Simulation summary

We ran AM05 on MgCs$_{2}$H$_{4}$ in I4/mmm (remark: without LO-TO splitting) and found that its highest optical phonon frequency at Γ is 989 cm^-1.
When Zn2Ga2S5 in P-3m1 is calculated with HSE06+D3 (remark: without LO-TO splitting), the highest optical phonon frequency at Γ is 453 cm^-1.
When Ni3C in R-3c (+2% uniaxial strain along [11-20], other dimensions held) is calculated with MACE-MPA-0 (machine-learned potential) (remark: without LO-TO splitting), the highest optical phonon frequency at Γ is 602 cm^-1.
When ordered Mg$_{0.25}$Zn$_{0.75}$O in P$\bar{4}$3m is calculated with DFT-PBEsol (remark: without LO-TO splitting), the highest optical phonon frequency at Γ is 532 cm^-1.
When ZnBeGe$_{2}$As$_{4}$ in I$\bar{4}$ (ε_[110] = +0.5%, uniaxial) is calculated with DFT-r2SCAN (remark: without LO-TO splitting), the highest optical phonon frequency at Γ is 505 cm^-1.
We ran rev-vdW-DF2 on Zr$_{2}$S$_{2}$SeTe in P3m1 (remark: without LO-TO splitting) and found that its highest optical phonon frequency at Γ is 315 cm^-1.
We ran PET-MAD-S 1.6 (machine-learned potential) on CsK₂RbAu₂P₂ in Pm (remark: without LO-TO splitting) and found that its highest optical phonon frequency at Γ is 296 cm^-1.
When In$_{5}$NP$_{2}$As$_{2}$ in R3m (pressurized to 4 GPa) is calculated with GFN1-xTB (tight binding) (remark: without LO-TO splitting), the highest optical phonon frequency at Γ is 463 cm^-1.